DFT results

At the DD-r²SCANH level, CaBe<sub>2</sub>P<sub>2</sub> (space group P-3m1) shows a bandgap difference (lowest direct − fundamental, DD-r2SCANH) of 0.78 eV.

At the DFT (r2SCAN) level, BaSrNF (space group R3m) shows a static dielectric constant κ of 31.

According to DFT (r2SCAN), anti-La2O3-type Mg<sub>3</sub>N<sub>2</sub> has an average volume per atom of 12 Å³/atom.

At the AMSET in r²SCAN with spin-orbit coupling level, thenardite-type Cd<sub>2</sub>SiO<sub>4</sub> (temperature: 300, carriers: electrons, doping: 19) shows a Seebeck coefficient calculated with AMSET at 300 K and an electron concentration of 10¹⁹ cm⁻³ of -143 μV K⁻¹.

According to r²SCAN+rVV10, NaCaPt<sub>2</sub>P<sub>2</sub> (space group P-6m2) has a net magnetization of 0.0 μB per atom.

According to r²SCAN+rVV10, Lu<sub>2</sub>MgRh (space group Fm-3m) has a calculated density of 9.52 g/cm^3, a decomposition energy (negative if stable) of 116 meV/atom, an atomization energy per atom of 4.64 eV per atom and an electronic density of states at the Fermi level N(E<sub>F</sub>) of 0.64 per eV per atom.

According to hybrid DFT (HSE06), Ga<sub>6</sub>S<sub>7</sub> (space group P3m1) has a calculated minimum vertical gap between the valence and conduction bands of 2.56 eV and a calculated density of 3.50 g/cm^3.

At the DD-RSH-CAM with spin-orbit coupling level, Ga2SnBr4 (space group C2/m) shows a calculated bandgap of 2.5 eV.

According to DFT (r2SCAN), Li2Zr5S8 (space group C2/m) has a net magnetization of 0.0 μB per atom.

At the r²SCAN, from the optical spectrum level, umangite (Cu<sub>3</sub>Se<sub>2</sub>) (wavelength: 633, thickness: 200) shows an ω<sub>p</sub>,intra of 2.20 eV.

According to r²SCAN+rVV10, Tb<sub>6</sub>MgO<sub>6</sub>Cl<sub>8</sub> (space group P-3m1) (temperature: 300) has a κ<sub>L</sub> (avg., isotopically pure, 300 K, r2SCAN-BTE) of 10.74 W/m-K, a τ<sub>4ph</sub>⁻¹/τ<sub>tot</sub>⁻¹ for heat-carrying modes (r2SCAN-BTE, T = 300 K) of 5 % and a κ-weighted median phonon MFP (r2SCAN, BTE, 300 K) of 40.7 nm.

According to r²SCAN+rVV10, Rb<sub>2</sub>InAlAs<sub>4</sub> (space group P4<sub>2</sub>/m) has a calculated density of 4.37 g/cm^3, a decomposition energy (negative if stable) of 11 meV/atom and an atomization energy per atom of 3.08 eV per atom.

According to DFT (r2SCAN), K<sub>2</sub>NaGaP<sub>2</sub> (space group Ibam) (remark: without LO-TO splitting) has a highest phonon wavenumber at q = 0 (without LO–TO splitting) of 288 1/cm.

At the DFT (r2SCAN) level, Ca2RuH4 (space group I4/mmm) shows a net magnetization of 0.0 μB per atom.

According to hybrid DFT (HSE06), Ba<sub>7</sub>HfSn<sub>6</sub>O<sub>21</sub> (space group R-3) has an average volume per atom of 14 Å³/atom.

At the DFT (r2SCAN) level, NiPd<sub>4</sub>GaAs (space group P4/mmm) shows a calculated density of 10.09 g/cm^3, a decomposition energy (negative if stable) of 51 meV/atom, an atomization energy per atom of 4.24 eV per atom and an electronic density of states at the Fermi level N(E<sub>F</sub>) of 0.16 per eV per atom.